Relaxed structures from a DFT study of interstitial H near the interface of SiO2 on 4H-SiC(1-100)

They can include metastable forms and reference structures, such as a clean host or a free molecule. Learned potentials proposed many of the starting structures, and made any amorphous part.

A periodic cell (C160H9O138Si224, net moment 1 μB), relaxed in HSE06:
531
Lattice="12.3112 10.0772 0 -12.3112 10.0772 0 -0.1149 0.7693 25.09" pbc="T T T"
C -7.701 7.189 0.145
Si -4.679 5.165 0.2
Si 4.526 5.277 0.206
C -4.538 7.072 0.194
C 4.597 7.188 0.2
H -9.278 10.031 0.177
H 3.036 10.024 0.2
Si -4.693 15.274 0.205
Si 4.528 15.354 0.179
C 1.473 17.258 0.216
Si 1.478 5.292 0.332
C 1.485 7.182 0.264
Si 1.472 15.368 0.312
Si -1.562 5.145 0.378
C -1.566 7.036 0.391
Si -1.581 15.219 0.362
C -1.602 17.11 0.35
C 7.651 7.024 0.513
Si -6.144 7.77 1.05
Si 3.024 2.785 1.131
Si -9.262 7.76 1.114
Si -6.22 12.765 1.148
Si 3.022 12.865 1.128
C -6.242 14.645 1.061
C -3.167 14.622 1.147
C 6.077 14.65 1.058
Si -0.02 2.646 1.171
C -3.159 4.54 1.151
C -0.01 4.533 1.193
C 3.029 4.676 1.205
Si -3.097 7.758 1.21
Si -0.033 7.76 1.208
Si 3.046 7.76 1.159
Si 6.107 7.765 1.17
Si 9.19 7.758 1.198
C -9.271 9.627 1.198
C -0.079 9.638 1.216
C 3.039 9.629 1.225
C -6.144 9.652 1.169
C -3.119 9.653 1.198
C 6.154 9.65 1.215
C 9.188 9.656 1.215
Si -0.022 12.729 1.172
Si -3.132 12.778 1.241
Si 6.099 12.765 1.157
C -0.018 14.616 1.178
C 3.03 14.757 1.186
Si -0.05 17.83 1.173
C -0.084 19.711 1.202
Si -3.132 2.698 1.252
C 1.526 2.083 2.036
Si -10.815 10.267 2.046
Si -7.722 10.277 2.026
C -7.766 12.175 2.011
C 1.525 12.167 2.04
C 4.546 12.182 2.013
C -1.571 2.078 2.083
Si -4.649 10.267 2.101
Si -1.591 10.266 2.112
Si 1.494 10.274 2.061
Si 4.579 10.285 2.057
Si 7.66 10.267 2.125
Si 10.724 10.261 2.117
C -4.683 12.162 2.078
C -1.573 12.16 2.084
C 7.63 12.163 2.09
Si -6.203 5.217 2.88
Si -3.133 5.213 2.931
Si 6.1 5.217 2.893
C -6.163 7.115 2.851
C 3.042 7.138 2.946
C 6.102 7.116 2.945
Si -3.137 15.296 2.925
Si 3.04 15.33 2.949
C -0.033 17.179 2.938
C 3.048 17.217 2.909
Si -0.03 5.2 2.963
Si 3.039 5.25 2.967
C -3.107 7.108 2.958
C -0.03 7.1 2.963
Si -0.034 15.279 2.951
C -3.104 17.193 2.966
Si -1.573 2.703 3.844
Si 1.51 2.704 3.821
C -4.671 4.595 3.81
C -1.587 4.59 3.827
C 4.578 4.595 3.819
Si -4.652 7.736 3.815
Si -1.569 7.733 3.848
Si 1.504 7.748 3.844
Si 7.656 7.733 3.836
Si -7.712 7.752 3.778
Si 4.575 7.754 3.836
C -10.815 9.634 3.824
C -7.72 9.639 3.806
C 1.493 9.637 3.838
C 4.582 9.644 3.833
Si -7.747 12.784 3.803
Si -4.665 12.785 3.835
Si -1.575 12.784 3.842
Si 1.508 12.787 3.822
Si 4.565 12.79 3.805
Si 7.647 12.785 3.845
C -4.672 14.674 3.811
C -1.588 14.671 3.822
C 1.507 14.677 3.843
C 4.581 14.68 3.807
Si -1.566 17.809 3.845
Si 1.508 17.823 3.819
C 1.506 4.593 3.855
C -4.647 9.623 3.854
C -1.58 9.622 3.866
C 7.664 9.623 3.872
C 10.736 9.621 3.868
Si -0.032 0.184 4.729
C -0.033 2.081 4.714
Si -9.267 10.259 4.7
Si -6.192 10.264 4.71
Si -3.113 10.261 4.74
Si -0.038 10.264 4.732
Si 3.037 10.266 4.716
Si 6.117 10.265 4.725
Si 9.202 10.259 4.747
C -9.273 12.154 4.703
C -6.204 12.157 4.694
C -3.116 12.158 4.721
C -0.035 12.161 4.714
C 3.037 12.162 4.705
C 6.105 12.159 4.697
C 9.197 12.156 4.725
Si -4.658 5.227 5.59
Si -1.579 5.226 5.603
Si 1.5 5.226 5.626
Si 4.581 5.226 5.595
C -7.718 7.125 5.568
C -4.649 7.119 5.592
C -1.571 7.116 5.618
C 1.504 7.12 5.623
C 4.581 7.122 5.609
C 7.665 7.118 5.608
Si -4.657 15.304 5.593
Si -1.578 15.304 5.599
Si 1.501 15.305 5.617
Si 4.583 15.306 5.583
C -1.566 17.193 5.617
C 1.507 17.199 5.604
Si -0.04 2.707 6.486
C -3.112 4.595 6.484
C -0.049 4.596 6.502
C 3.046 4.594 6.502
Si -6.184 7.746 6.471
Si -3.11 7.744 6.493
Si -0.039 7.743 6.511
Si 3.046 7.742 6.503
Si 6.127 7.744 6.487
C -9.269 9.63 6.479
C -6.185 9.633 6.481
C -3.104 9.633 6.507
C -0.037 9.632 6.504
C 3.038 9.632 6.491
C 6.126 9.632 6.492
C 9.211 9.631 6.513
Si -9.275 12.781 6.473
Si -6.193 12.781 6.46
Si -3.107 12.784 6.493
Si -0.041 12.786 6.485
Si 3.036 12.785 6.474
Si 6.118 12.783 6.463
Si 9.205 12.783 6.496
C -6.196 14.669 6.47
C -3.11 14.673 6.484
C -0.047 14.675 6.498
C 3.048 14.675 6.494
C 6.114 14.67 6.465
Si -3.105 17.82 6.499
Si -0.033 17.819 6.504
Si 3.054 17.819 6.479
C -0.033 19.707 6.501
C -7.728 12.154 7.325
C 4.582 12.156 7.326
C -1.565 2.088 7.397
C 1.491 2.079 7.357
Si -10.808 10.262 7.376
Si -7.727 10.26 7.353
Si -4.645 10.264 7.371
Si -1.566 10.268 7.399
Si 1.499 10.265 7.381
Si 4.582 10.261 7.36
Si 7.668 10.264 7.376
Si 10.75 10.266 7.4
C -4.653 12.158 7.351
C -1.566 12.167 7.396
C 1.49 12.159 7.357
C 7.659 12.157 7.352
C -6.171 7.117 8.24
Si -6.192 15.302 8.236
Si 6.118 15.303 8.231
Si -3.106 5.229 8.262
Si -0.055 5.226 8.283
Si 3.049 5.223 8.286
C -3.105 7.122 8.268
C -0.043 7.119 8.293
C 3.055 7.117 8.283
C 6.142 7.116 8.253
Si -3.105 15.306 8.263
Si -0.053 15.304 8.281
Si 3.05 15.301 8.28
C -3.101 17.198 8.273
C -0.04 17.196 8.288
C 3.059 17.195 8.266
Si 1.482 2.697 9.124
C -4.659 4.596 9.091
C 1.484 4.588 9.149
Si -7.692 7.733 9.138
Si -4.641 7.749 9.148
Si 4.619 7.732 9.148
C -7.718 9.616 9.117
C -4.633 9.634 9.142
C 4.593 9.616 9.123
C 7.68 9.633 9.146
Si -7.722 12.782 9.076
Si -4.651 12.785 9.117
Si 1.482 12.776 9.124
Si 4.589 12.783 9.076
Si 7.66 12.785 9.117
C -4.657 14.673 9.094
C 1.485 14.666 9.146
Si -1.562 2.714 9.184
C -1.588 4.606 9.209
C 4.605 4.594 9.167
Si -1.586 7.75 9.184
Si 1.507 7.744 9.157
Si 7.674 7.748 9.154
C -10.813 9.63 9.154
C -1.558 9.639 9.176
C 1.496 9.631 9.158
C 10.757 9.638 9.178
Si -1.563 12.792 9.184
C -1.586 14.683 9.21
C 4.605 14.672 9.163
Si -1.581 17.825 9.185
Si 1.511 17.82 9.151
C -9.263 12.124 9.905
C 3.048 12.123 9.904
C 6.107 12.147 9.949
Si -9.253 10.227 10.004
Si 3.056 10.227 10.006
Si -6.185 10.265 9.987
Si -3.098 10.275 10.043
Si 6.127 10.264 9.99
Si 9.217 10.274 10.045
C -6.205 12.147 9.95
C -3.119 12.158 10.015
C 9.193 12.157 10.013
C -0.017 2.098 10.106
Si -0.026 10.273 10.085
C -0.018 12.177 10.105
Si -0.023 20.348 10.086
Si -4.664 5.235 10.835
Si -4.663 15.312 10.839
Si 1.479 5.237 10.913
C -7.646 7.114 10.923
C -4.633 7.135 10.931
C 1.516 7.127 10.93
C 4.666 7.114 10.932
C 7.681 7.134 10.936
Si 1.479 15.312 10.912
C 1.517 17.203 10.927
Si 4.647 5.22 10.976
Si -1.596 5.259 11.013
C -1.603 7.153 10.99
Si -1.595 15.334 11.016
Si 4.647 15.297 10.972
C -1.601 17.228 10.992
Si -9.277 12.778 11.6
Si 3.033 12.776 11.599
C 3.032 4.588 11.733
Si -6.244 12.754 11.7
Si 6.068 12.754 11.698
C 3.032 14.664 11.731
C -3.191 4.565 11.77
Si 3.109 7.696 11.771
Si -6.136 7.806 11.826
Si -0.031 7.768 11.801
Si 6.177 7.806 11.83
C -9.237 9.569 11.785
C 3.075 9.568 11.787
C -6.173 9.679 11.752
C -3.09 9.698 11.833
C 6.14 9.679 11.755
C 9.224 9.698 11.835
Si -3.103 12.763 11.785
Si 9.209 12.763 11.781
C -6.104 14.626 11.846
C -3.192 14.641 11.777
C 6.208 14.626 11.843
Si -0.03 17.839 11.806
Si 3.11 17.773 11.765
Si -0.013 2.755 11.92
C -0.048 4.652 11.921
Si -3.14 7.822 11.868
C -0.018 9.63 11.881
Si -0.013 12.829 11.921
C -0.047 14.725 11.923
Si -3.136 17.899 11.871
C -0.017 19.704 11.885
C 1.615 2.054 12.647
Si -7.719 10.281 12.638
Si 4.593 10.281 12.639
C 1.616 12.128 12.649
C -7.797 12.17 12.573
C -4.709 12.2 12.625
C 4.515 12.17 12.57
C 7.604 12.2 12.621
C -1.577 2.091 12.705
Si -10.738 10.225 12.685
Si 1.574 10.221 12.688
Si -4.664 10.334 12.662
Si 7.65 10.334 12.662
C -1.578 12.165 12.708
Si -1.548 10.294 12.79
Si 10.765 10.297 12.791
O -3.612 4.942 13.122
O -3.616 15.02 13.129
O 3.277 6.924 13.223
O 3.282 16.999 13.215
O -0.067 7.113 13.3
O -0.075 17.177 13.305
Si 2.986 5.334 13.437
Si 2.988 15.411 13.433
O -5.925 7.51 13.455
O 6.39 7.511 13.459
O -3.342 7.569 13.498
Si -5.156 14.523 13.506
Si 7.161 14.522 13.5
O -3.337 17.649 13.502
Si 0.083 5.52 13.602
Si 0.083 15.583 13.61
H -1.647 2.482 13.729
H -1.648 12.557 13.731
O 2.127 2.528 13.926
O 2.13 12.605 13.926
O -4.997 12.913 13.862
O 7.316 12.912 13.859
H -7.679 9.833 14.043
H 4.632 9.834 14.045
Si -8.544 12.857 14.107
Si 3.77 12.859 14.103
O 1.561 5.247 14.178
O -10.565 9.731 14.219
O -4.702 9.729 14.177
O 1.748 9.708 14.215
O 7.613 9.732 14.178
O 1.566 15.324 14.179
O 4.001 4.403 14.307
Si -4.652 8.104 14.329
Si 7.662 8.107 14.33
O 4.007 14.483 14.301
O -1.478 9.835 14.364
O 10.835 9.852 14.37
O -5.653 5.122 14.838
O -0.924 5.138 14.8
O -5.672 15.199 14.842
O -0.912 15.166 14.81
O -8.094 12.159 15.465
O 4.226 12.165 15.46
Si 1.786 9.001 15.665
O 2.811 17.823 15.727
Si 1.784 19.085 15.66
O 2.808 7.736 15.766
O -4.642 7.831 15.923
O 7.671 7.835 15.924
Si -1.108 9.413 15.889
Si -1.105 19.5 15.892
O 0.258 8.535 15.957
O 0.257 18.617 15.951
Si -0.94 4.684 16.347
O -1.211 3.088 16.35
O -7.199 6.42 16.422
O -1.263 13.164 16.445
Si -0.95 14.75 16.371
Si -6.183 15.238 16.369
Si 6.137 15.244 16.36
O 5.098 6.41 16.461
O -2.332 8.662 16.596
O -2.327 18.743 16.595
O 2.316 10.102 16.741
Si -8.289 7.533 16.795
Si 4.019 7.534 16.84
O -10.003 10.089 16.759
O -0.794 10.689 16.807
O 11.522 10.692 16.828
Si -8.083 12.912 16.897
Si 4.228 12.922 16.89
O -6.797 13.859 16.945
O 5.508 13.874 16.94
O -7.653 9.032 17.046
O 2.986 3.853 17.066
O 0.482 4.927 17.123
O -2.153 5.4 17.114
O 4.659 9.035 17.068
O 2.976 13.926 17.059
O 0.476 14.992 17.137
O -2.156 15.506 17.111
O -4.853 5.259 17.235
Si -3.779 8.341 17.237
Si 8.537 8.342 17.235
O -4.855 15.342 17.231
Si -0.577 2.062 17.424
Si -0.59 12.108 17.467
O 0.972 2.428 17.703
Si -8.679 10.143 17.704
Si 3.631 10.161 17.698
O 0.964 12.486 17.692
Si 1.572 3.931 17.819
Si 1.565 13.985 17.818
O -8.101 11.645 17.91
O 4.221 11.658 17.902
Si -3.491 5.511 18.011
O -4.492 9.619 17.987
O 7.837 9.621 17.992
Si -3.496 15.596 18.01
O 3.316 17.181 18.191
O -3.606 7.122 18.326
O 3.323 7.132 18.251
O -3.609 17.206 18.33
O -1.273 2.288 18.858
O -1.238 12.237 18.932
O -3.43 4.358 19.165
O -9.031 9.575 19.182
O 3.249 9.63 19.179
O -3.437 14.441 19.159
O 1.88 4.356 19.345
O 1.87 14.372 19.354
Si -8.821 7.999 19.53
Si -4.238 10.201 19.515
Si 8.13 10.18 19.519
Si 3.427 8.065 19.575
O -2.663 9.808 19.636
O 9.721 9.799 19.583
O 7.968 11.835 19.81
O -4.392 11.856 19.785
O -7.31 7.765 20.022
O -0.2 18.358 20.016
O 4.919 7.855 20.14
O -0.519 8.229 20.332
Si -3.744 13.322 20.324
Si 8.613 13.311 20.331
Si -0.955 2.237 20.447
O 2.188 7.68 20.514
O -5.206 9.318 20.52
O 7.154 9.297 20.525
Si -1.004 12.274 20.533
Si -1.308 19.473 20.489
O 2.359 17.62 20.559
Si 1.273 4.401 20.84
Si -1.575 9.404 20.754
O 11.75 10.792 20.828
Si 1.253 14.441 20.843
O 0.235 3.177 20.97
O 0.478 5.806 21.009
O 0.207 13.222 21.009
O 0.49 15.874 20.966
Si 0.808 17.466 20.964
O -2.336 2.777 21.087
Si 0.697 7.408 21.063
Si -6.123 8.063 21.066
Si 6.198 8.068 21.109
O -0.743 10.765 21.068
O -2.387 12.887 21.093
O 6.952 6.635 21.233
O -5.315 6.67 21.282
O -4.529 14.228 21.453
O 7.85 14.235 21.468
O -2 18.834 21.751
O 2.471 4.19 21.943
O -2.556 8.948 21.947
O 2.456 14.234 21.942
Si -4.458 5.628 22.19
Si -4.465 15.709 22.152
O -2.973 16.403 22.244
O -3.024 6.41 22.385
O -6.861 8.334 22.474
O 5.493 8.329 22.544
O 0.662 18.025 22.468
O 0.651 7.918 22.582
Si -2.704 17.911 22.805
Si -2.896 7.885 23.08
O 8.121 8.379 23.121
O -9.378 9.008 23.142
O 2.949 8.975 23.168
H 7.944 9.319 23.277
Si 2.749 4.529 23.502
Si 2.745 14.588 23.494
Si -7.833 8.927 23.599
Si 4.488 8.905 23.647
Si 1.394 18.875 23.617
O -4.966 5.449 23.732
Si 1.415 8.8 23.677
O -11.575 10.301 23.682
O 0.773 10.308 23.718
O -7.315 10.479 23.733
O -4.925 15.606 23.717
O 4.092 5.44 23.779
O 4.99 10.469 23.767
O 4.095 15.492 23.764
O 1.457 5.428 23.922
O -4.284 8.228 23.908
O -1.817 10.945 23.918
O 7.654 10.897 23.914
O 10.472 10.936 23.909
O -4.656 10.975 23.881
O 1.457 15.497 23.904
H -1.643 15.558 24.047
O -1.684 18.168 24.042
H -1.623 5.495 24.06
O -1.639 8.118 24.079
Si -0.342 1.032 24.578
O 2.857 3.278 24.572
Si -0.33 11.114 24.59
Si -6.132 11.192 24.567
Si 6.162 11.168 24.615
Si -3.238 11.287 24.625
O 2.857 13.344 24.572
Si 9.078 11.286 24.658
O -0.114 2.649 24.782
O -0.097 12.73 24.787
O -6.353 12.798 24.76
O 5.989 12.777 24.774
O -3.231 12.905 24.833
O 9.048 12.9 24.837
